{"formula": "LiAlTe2", "sg": "I-42d", "xc": "r2SCAN with spin-orbit coupling", "overall proportion of VBM spin polarization along one axis from r2SCAN [%]": 50, "CBM spin splitting (r2SCAN) [meV]": 0.000, "linear spin-splitting coefficient at the conduction band minimum (r2SCAN) [eV Å]": 0.00, "Rashba character of the spin texture around the conduction band minimum in r²SCAN [%]": 0.00, "valley splitting energy at the top of the valence band with the r2SCAN meta-GGA [meV]": 0.000}